First-principles data

- amorphous In-Zn-O with In:Zn = 1:3, Zn atom (bonded to 5 O; 3.75 Å from the defect) at interstitial H (charge -1; as H on metal; nearest metals Zn at 1.6 Å, Zn at 1.7 Å, Zn at 2.0 Å, Zn at 2.6 Å and Zn at 3.4 Å): LAK on r2SCAN geometries (remark: such values missed their lab check; a learned potential made the glass; usually not the lowest form at this charge; the sign means little, as η is near 1) ⁶⁷Zn quadrupole coupling constant (C_Q) -17.1 MHz
- amorphous Ga-Zn-O with Ga:Zn = 1:5, Zn atom (bonded to 4 O; 3.03 Å from the defect) at interstitial H (charge -1; as a hydroxyl; nearest metals Zn at 2.4 Å, Zn at 2.5 Å, Zn at 2.6 Å, Zn at 2.6 Å and Zn at 2.8 Å): r2SCAN (remark: such values missed their lab check; a learned potential made the glass; it may ionize in a larger cell; metals trap two of the electrons, and in HSE06 such forms are almost never as stable as charge +1; includes a lasting rearrangement of the glass; the sign means little, as η is near 1) ⁶⁷Zn quadrupole coupling constant (C_Q) 19.2 MHz, quadrupole asymmetry parameter η 0.92
- amorphous mixed oxide of indium, gallium and zinc in the atomic proportions 5:1:6, Zn atom (bonded to 4 O at 1.90 to 2.07 Å) (the lower in coupling of 2 such), defect-free, melt-quenched sample 5: r2SCAN with semicore states (remark: such values missed their lab check; a learned potential made the glass) ⁶⁷Zn quadrupole coupling constant (C_Q) -18.6 MHz
- amorphous mixed oxide of indium, gallium and zinc in the atomic proportions 1:3:6, Zn atom (bonded to 4 O; to 5 O without the defect; 2.61 Å from the defect) at an O vacancy with one H 2.3 Å away (charge -1; as H on metal; the missing O was bonded to 1 Ga and 3 Zn; the metals nearest to the vacant site are Ga at 1.5 Å, Zn at 1.7 Å, Zn at 1.7 Å, Zn at 2.6 Å and In at 3.4 Å): HSE06 on r2SCAN geometries (remark: such values missed their lab check; a learned potential made the glass; metals trap two of the electrons, and in HSE06 such forms are almost never as stable as charge +1) ⁶⁷Zn quadrupole coupling constant (C_Q) 17.1 MHz
- amorphous Ga-Zn-O with Ga:Zn = 1:2, Zn atom (bonded to 3 O and 1 H; to 3 O without the defect; 1.74 Å from the defect) at interstitial H (charge -1; as H on metal; nearest metals Ga at 1.6 Å, Zn at 1.7 Å, Zn at 2.8 Å, Ga at 3.1 Å and Zn at 3.4 Å): LAK on r2SCAN geometries (remark: such values missed their lab check; a learned potential made the glass; usually not the lowest form at this charge; includes a lasting rearrangement of the glass) ⁶⁷Zn quadrupole coupling constant (C_Q) -24.8 MHz
- amorphous In-Zn-O with In:Zn = 1:5, Zn atom (with a share of the trapped electrons; neighbours O at 1.95, 1.95 and 2.07 Å; nearest metal In at 2.68 Å; 1.95 Å from the defect) at an O vacancy (charge 0; the missing O was bonded to 2 In and 2 Zn; nearest metals In at 1.2 Å, Zn at 2.0 Å, In at 2.5 Å, Zn at 2.7 Å and Zn at 3.6 Å): HSE06 on r2SCAN geometries (remark: such values missed their lab check; a learned potential made the glass) ⁶⁷Zn quadrupole coupling constant (C_Q) 18.7 MHz, quadrupole asymmetry parameter η 0.76
- amorphous mixed oxide of indium, gallium and zinc in the atomic proportions 2:1:3, Zn atom (bonded to 3 O; 3.69 Å from the defect) at an O vacancy (charge 0; the missing O was bonded to 3 In and 1 Zn; nearest metals In at 2.2 Å, In at 2.3 Å, Zn at 2.4 Å, Zn at 3.2 Å and Zn at 3.2 Å): r2SCAN (remark: such values missed their lab check; a learned potential made the glass; it may ionize in a larger cell; includes a lasting rearrangement of the glass) ⁶⁷Zn quadrupole coupling constant (C_Q) -18.7 MHz, quadrupole asymmetry parameter η 0.47
- amorphous mixed oxide of indium, gallium and zinc in the atomic proportions 4:1:1, Zn atom (bonded to 5 O at 1.96 to 2.34 Å), defect-free, melt-quenched sample 6: LAK on r2SCAN geometries (remark: such values missed their lab check; a learned potential made the glass) ⁶⁷Zn quadrupole coupling constant (C_Q) -15.7 MHz
- amorphous mixed oxide of indium, gallium and zinc in the atomic proportions 3:1:2, Zn atom (bonded to 4 O; 2.46 Å from the defect) at interstitial H (charge -1; as a hydroxyl; nearest metals Ga at 2.3 Å, Zn at 2.5 Å, In at 2.6 Å, In at 2.8 Å and Zn at 2.8 Å): r2SCAN (remark: such values missed their lab check; a learned potential made the glass; it may ionize in a larger cell; metals trap two of the electrons, and in HSE06 such forms are almost never as stable as charge +1) ⁶⁷Zn quadrupole coupling constant (C_Q) 14.5 MHz, quadrupole asymmetry parameter η 0.85
- amorphous Ga-Zn-O with Ga:Zn = 1:1, Zn atom (bonded to 4 O at 1.89 to 2.01 Å), defect-free, melt-quenched sample 4: LAK on r2SCAN geometries (remark: such values missed their lab check; a learned potential made the glass) ⁶⁷Zn quadrupole coupling constant (C_Q) -18.3 MHz
- amorphous mixed oxide of indium, gallium and zinc in the atomic proportions 1:1:4, Zn atom (bonded to 5 O; 3.85 Å from the defect) at an O vacancy holding one H (charge +1; as H on metal; the missing O was bonded to 1 Ga and 2 Zn; nearest metals Ga at 1.8 Å, Zn at 2.1 Å, Zn at 2.8 Å, Zn at 3.2 Å and Zn at 3.3 Å): HSE06 on r2SCAN geometries (remark: such values missed their lab check; a learned potential made the glass) ⁶⁷Zn quadrupole coupling constant (C_Q) 16.5 MHz
- amorphous In-Zn-O with In:Zn = 1:2, Zn atom (bonded to 4 O; 3.51 Å from the defect) at an O vacancy with two H 4.1 and 4.2 Å away (charge 0; as two H on metals; the missing O was bonded to 4 In; the metals nearest to the vacant site are In at 2.3 Å, In at 2.6 Å, In at 2.6 Å, In at 2.8 Å and Zn at 3.0 Å): HSE06 on r2SCAN geometries (remark: such values missed their lab check; a learned potential made the glass) ⁶⁷Zn quadrupole coupling constant (C_Q) 33.0 MHz